First-principles data

Q: What does r2SCAN give for CaHf2N3 (#71)?
A: The energy width ΔE of the hyperbolic window is 0.00 eV and the mean ε2 over 800–2500 nm (interband only, no Drude term) is 6.1.

Q: What does r2SCAN give for Y3Ag2Au (#123)?
A: The energy width ΔE of the hyperbolic window is 0.00 eV and the mean ε2 over 800–2500 nm (interband only, no Drude term) is 29.

Task: estimate the r2SCAN result for Y2Co3Si (#194).
Answer: energy width ΔE of the hyperbolic window 0.00 eV and mean ε2 over 800–2500 nm (interband only, no Drude term) 36

Task: estimate the r2SCAN+rVV10 result for Sr10As4O3 (#139).
Answer: energy width ΔE of the hyperbolic window 0.05 eV and mean ε2 over 800–2500 nm (interband only, no Drude term) 7.1